Calculated properties

polar o-Hf0.5Zr0.5O2 with 3.12% of the cations replaced by Mg and 1.56% of the O sites left vacant as compensation, epitaxially strained to the (001) plane of the polar phase at -3% biaxial strain, in its own lowest-energy orientation, single Zr16Hf15MgO63 SQS by r2SCAN (remark: not checked against measurements) → minimum pseudocubic lattice parameter 4.898 angstrom, b_pc (a_pc ≤ b_pc ≤ c_pc) 5.100 angstrom, longest pseudocubic lattice parameter 5.316 angstrom
monoclinic HfO2, space group P21/c, doped with magnesium (3.12% of cation sites) and containing 1.56% compensating oxygen vacancies, epitaxially strained to the (001) plane of the polar phase at -2% biaxial strain, in its own lowest-energy orientation, single Hf31MgO63 SQS by LDA (remark: not checked against measurements) → minimum pseudocubic lattice parameter 4.876 angstrom, b_pc (a_pc ≤ b_pc ≤ c_pc) 5.070 angstrom, longest pseudocubic lattice parameter 5.297 angstrom
Pca2₁ HfO2, ε_xx = ε_yy = -1% referred to the polar phase's (011) plane, this phase's own lowest-energy orientation by r2SCAN+rVV10 (remark: not checked against measurements) → minimum pseudocubic lattice parameter 5.020 angstrom, b_pc (a_pc ≤ b_pc ≤ c_pc) 5.037 angstrom, longest pseudocubic lattice parameter 5.179 angstrom
monoclinic (P21/c) ZrO2 with Al on 12.5% of the cation sites and compensating vacancies on 3.12% of the O sites, stress-free, one quasi-random Zr28Al4O62 cell by LDA (remark: not checked against measurements) → minimum pseudocubic lattice parameter 5.022 angstrom, b_pc (a_pc ≤ b_pc ≤ c_pc) 5.140 angstrom, longest pseudocubic lattice parameter 5.203 angstrom
tetragonal (P42/nmc) ZrO2 with Gd on 6.25% of the cation sites and compensating vacancies on 1.56% of the O sites, clamped to the polar phase's (001) plane at 0% biaxial strain, in its own lowest orientation, one quasi-random Zr30Gd2O63 cell by LDA (remark: not checked against measurements) → minimum pseudocubic lattice parameter 5.040 angstrom, b_pc (a_pc ≤ b_pc ≤ c_pc) 5.043 angstrom, longest pseudocubic lattice parameter 5.216 angstrom
non-polar orthorhombic Hf0.5Zr0.5O2 (space group Pbcn) doped with 6.25 cat.% C, zero stress, one Hf15Zr15C2O64 special quasirandom structure (SQS) by r2SCAN (remark: not checked against measurements) → minimum pseudocubic lattice parameter 4.896 angstrom, b_pc (a_pc ≤ b_pc ≤ c_pc) 5.246 angstrom, longest pseudocubic lattice parameter 5.774 angstrom
non-polar orthorhombic (Pbcn) HfO2 with Zr on 75% of the cation sites, with the dopants filling adjacent cation planes in turn, normal to the polar phase's b axis, stress-free, Zr24Hf8O64 cell by r2SCAN → minimum pseudocubic lattice parameter 4.968 angstrom, b_pc (a_pc ≤ b_pc ≤ c_pc) 5.230 angstrom, longest pseudocubic lattice parameter 5.727 angstrom
monoclinic (P21/c) ZrO2 where Gd and Ce occupy 12.5% and 6.25% of the cation sites and compensating vacancies occupy 3.12% of the O sites, zero stress, one Zr26Gd4Ce2O62 special quasirandom structure (SQS) by HSE06 (remark: not checked against measurements) → minimum pseudocubic lattice parameter 5.231 angstrom, b_pc (a_pc ≤ b_pc ≤ c_pc) 5.234 angstrom, longest pseudocubic lattice parameter 5.398 angstrom
ZrO2, tetragonal, S.G. P42/nmc, 3.12% of cation sites occupied by Ce, zero stress, one Zr31CeO64 special quasirandom structure (SQS) by HSE06 (remark: not checked against measurements) → minimum pseudocubic lattice parameter 5.085 angstrom, b_pc (a_pc ≤ b_pc ≤ c_pc) 5.085 angstrom, longest pseudocubic lattice parameter 5.210 angstrom
monoclinic (P21/c) Hf0.5Zr0.5O2 with Ge on 6.25% of the cation sites, clamped to the polar phase's (111) plane at 0% biaxial strain, in its own lowest orientation, one quasi-random Hf15Zr15Ge2O64 cell by r2SCAN+rVV10 (remark: not checked against measurements; the monoclinic phase is strongly distorted) → minimum pseudocubic lattice parameter 5.056 angstrom, b_pc (a_pc ≤ b_pc ≤ c_pc) 5.159 angstrom, longest pseudocubic lattice parameter 5.387 angstrom
ZrO2 in the tetragonal P42/nmc structure with Gd replacing 6.25% of the cations and F replacing 3.12% of the anions, zero stress, one Zr30Gd2O62F2 special quasirandom structure (SQS) by r2SCAN (remark: not checked against measurements) → minimum pseudocubic lattice parameter 5.119 angstrom, b_pc (a_pc ≤ b_pc ≤ c_pc) 5.126 angstrom, longest pseudocubic lattice parameter 5.243 angstrom
antipolar orthorhombic (Pbca) Hf0.5Zr0.5O2 with Sc on 6.25% of the cation sites and compensating vacancies on 1.56% of the O sites, stress-free, one quasi-random Hf15Zr15Sc2O63 cell by r2SCAN (remark: not checked against measurements) → minimum pseudocubic lattice parameter 5.027 angstrom, b_pc (a_pc ≤ b_pc ≤ c_pc) 5.091 angstrom, longest pseudocubic lattice parameter 5.242 angstrom
Ge-substituted ZrO2 (monoclinic, P21/c) with a Ge cation fraction of 6.25%, epitaxially strained to the (001) plane of the polar phase at -1% biaxial strain, in its own lowest-energy orientation, single Zr30Ge2O64 SQS by r2SCAN+rVV10 (remark: not checked against measurements) → minimum pseudocubic lattice parameter 4.992 angstrom, b_pc (a_pc ≤ b_pc ≤ c_pc) 5.243 angstrom, longest pseudocubic lattice parameter 5.313 angstrom
Hf0.5Zr0.5O2:Ce (Pca2₁, Ce on 6.25% of cation sites), epitaxially strained to the (111) plane of the polar phase at +1% biaxial strain, in its own lowest-energy orientation, single Hf15Zr15Ce2O64 SQS by LDA (remark: not checked against measurements) → minimum pseudocubic lattice parameter 5.050 angstrom, b_pc (a_pc ≤ b_pc ≤ c_pc) 5.062 angstrom, longest pseudocubic lattice parameter 5.233 angstrom
Hf0.5Zr0.5O2 with the monoclinic P21/c structure and dual cation substitution by Sc (6.25%) and Ta (6.25%), zero stress, one Hf14Zr14Sc2Ta2O64 special quasirandom structure (SQS) by PBEsol (remark: not checked against measurements) → minimum pseudocubic lattice parameter 5.100 angstrom, b_pc (a_pc ≤ b_pc ≤ c_pc) 5.180 angstrom, longest pseudocubic lattice parameter 5.271 angstrom
antipolar Pbca-HfO2 with 3.12% O-site vacancies that are not charge-compensated, epitaxially constrained to the polar phase's 0% biaxially strained (001) plane, in its own most stable orientation, Hf32O62 cell by r2SCAN (remark: not checked against measurements) → minimum pseudocubic lattice parameter 5.004 angstrom, b_pc (a_pc ≤ b_pc ≤ c_pc) 5.028 angstrom, longest pseudocubic lattice parameter 5.245 angstrom